{"formula": "interstitial Sn in amorphous ZrO2", "case": "net charge +1, Fermi energy at midgap, cell average over ground-state sites", "xc": "DD-PBE0 on r²SCAN geometries", "remark": "not checked against measurements; a learned potential made the glass; charge or spin leaves the guest in some cells", "solution energy (against a free Sn atom) [eV]": -1.58}